Calculated properties

Crystal	Space group	Method	E<sub>f</sub> [eV atom⁻¹]
Mg<sub>3</sub>NbRh<sub>4</sub>	Pmmm, orthorhombic	r²SCAN	-0.6
La<sub>3</sub>Ni<sub>3</sub>Zn	Cmcm, orthorhombic	r²SCAN	-0.3
Ni<sub>4</sub>Zn<sub>3</sub>Si	P4/mmm, tetragonal	r²SCAN	-0.3
Zn<sub>2</sub>Mn<sub>2</sub>Nb<sub>2</sub>O<sub>9</sub>	P-3c1, trigonal	HSE06	-2.2